DFT results

compound & space group & case & theory & remark & result \\
\hline
TiV₂N & P4/nmm & - & HSE06 & - & electronic DOS in a window of about ±0.4 eV centered on the Fermi energy 0.546 states/eV per atom \\
LaCoZn & P31m & neutral Ar interstitial, 27-atom cell & HSEsol & - & electronic DOS in a window of about ±0.4 eV centered on the Fermi energy 0.485 states/eV per atom \\
La₄Ti₂Zn₂BiAs₃O₄ & Fmm2 & - & HSEsol & - & electronic DOS in a window of about ±0.4 eV centered on the Fermi energy 0.346 states/eV per atom \\
Sc₆Ru₅Fe & Immm & - & r2SCAN & doubtful: the cell isn't fully relaxed & electronic DOS in a window of about ±0.4 eV centered on the Fermi energy 0.696 states/eV per atom; degree of spin polarisation around E_F -27.75 %; max. atomic spin moment m_s 3.183 Bohr magnetons \\
MoAl₅ & R3̄c & - & OFR2 & - & electronic DOS in a window of about ±0.4 eV centered on the Fermi energy 0.262 states/eV per atom \\
RuNiAl₁₂ & Amm2 & - & optB88-vdW & - & electronic DOS in a window of about ±0.4 eV centered on the Fermi energy 0.407 states/eV per atom \\
Y₃GeTe₂ & C2/m & - & optPBE-vdW & - & electronic DOS in a window of about ±0.4 eV centered on the Fermi energy 0.345 states/eV per atom \\
AgZnGa & P3m1 & - & HSE06 & doubtful & electronic DOS in a window of about ±0.4 eV centered on the Fermi energy 0.307 states/eV per atom \\
Ta2Si & I4/mcm & Hf substituting for Ta, 1 in 16 & optB88-vdW & - & electronic DOS in a window of about ±0.4 eV centered on the Fermi energy 0.592 states/eV per atom \\
six-layer hexagonal BaRuO₃ & - & Se-on-O substitution (site 2 of 2), 1-in-18 replacement & MS0 & - & electronic DOS in a window of about ±0.4 eV centered on the Fermi energy 0.662 states/eV per atom \\
AuCu₇ & Fm3̄m & - & HSE06 & - & electronic DOS in a window of about ±0.4 eV centered on the Fermi energy 0.237 states/eV per atom \\
CaIrIn4 & Pmma & - & LDA & - & electronic DOS in a window of about ±0.4 eV centered on the Fermi energy 0.251 states/eV per atom \\
ScHfZn₂ & P4/mmm & neutral vacancy on the Sc sublattice, periodic cell with 32 atoms & PBEsol & - & electronic DOS in a window of about ±0.4 eV centered on the Fermi energy 0.809 states/eV per atom \\
BaMn₂As₂O & P4/mmm & - & HSE06 & - & electronic DOS in a window of about ±0.4 eV centered on the Fermi energy 0.288 states/eV per atom; max. atomic spin moment m_s 3.824 Bohr magnetons \\
UAl₃ & Pm3̄m & neutral U interstitial, periodic cell with 32 atoms & PBEsol & - & electronic DOS in a window of about ±0.4 eV centered on the Fermi energy 1.436 states/eV per atom; net spin magnetisation per cell 0.009 Bohr magnetons; max. atomic spin moment m_s 1.998 Bohr magnetons \\
Pd₅Au₂Cu & Pbam & neutral vacancy on the Cu sublattice, periodic cell with 32 atoms & HSE12s & - & electronic DOS in a window of about ±0.4 eV centered on the Fermi energy 0.546 states/eV per atom \\
Cu6ZnGa & P-6m2 & - & AM05 & - & electronic DOS in a window of about ±0.4 eV centered on the Fermi energy 0.292 states/eV per atom \\
Ba₃MnSb₂O₆ & P3̄ & K-on-Ba substitution (9-fold site), 1-in-9 replacement & BEEF-vdW & - & electronic DOS in a window of about ±0.4 eV centered on the Fermi energy 0.211 states/eV per atom; degree of spin polarisation around E_F 6.55 %; net spin magnetisation per cell 12.71 Bohr magnetons; max. atomic spin moment m_s 4.322 Bohr magnetons \\
Ti₃N & P6₃22 & neutral interstitial Ar, periodic cell with 24 atoms & OFR2 & doubtful: the average over energy may be far from the value at the Fermi level itself, and can even change the other way & electronic DOS in a window of about ±0.4 eV centered on the Fermi energy 0.684 states/eV per atom \\
δ-Pd₂Al₃ & - & Ag-on-Pd substitution, 8.33% Ag substitution & LDA & - & electronic DOS in a window of about ±0.4 eV centered on the Fermi energy 0.236 states/eV per atom \\
SrNi₂Ga₂ & Cmme & Pd-on-Ni substitution (5-fold site), 1-in-12 replacement & r²SCAN+rVV10 & - & electronic DOS in a window of about ±0.4 eV centered on the Fermi energy 0.569 states/eV per atom \\
Sr₃Al₂SnO₉ & P3̄m1 & neutral interstitial H, periodic cell with 45 atoms & HSE06 & - & electronic DOS in a window of about ±0.4 eV centered on the Fermi energy 0.373 states/eV per atom \\
CoPt₃ & Pmmm & Ir-on-Co substitution, 1-in-8 replacement & SOGGA & - & electronic DOS in a window of about ±0.4 eV centered on the Fermi energy 1.266 states/eV per atom; degree of spin polarisation around E_F -21.97 %; net spin magnetisation per cell 20.57 Bohr magnetons; max. atomic spin moment m_s 1.988 Bohr magnetons \\
Ti₃B₂ & P4/mbm & Zr-on-Ti substitution (12-fold site), 1-in-18 replacement & r2SCAN & - & electronic DOS in a window of about ±0.4 eV centered on the Fermi energy 0.905 states/eV per atom \\